First-principles data

Crystal & System & Theory & Remark & Harmonic wavenumber (intensity-weighted mean) [cm-1] & Harmonic wavenumber with D in place of H [cm-1] \\
\hline
(101) surface of α-cristobalite SiO2 with 4.9 Q³ silanols/nm² & band of the umbrella of CH3 bonded to N (4 modes per cell) at the reacting site after the step O-Mo(NMe2)3* → O-MoH(NMe2)2* + MeN=CH2 (earlier: Mo(NMe2)4 binds at O-H and loses NMe2 as HNMe2), cell covering 1.6 square nanometres & r2SCAN+rVV10 & such values missed their lab check in r2SCAN+rVV10; the product may have lower forms & 1430 & 1081 \\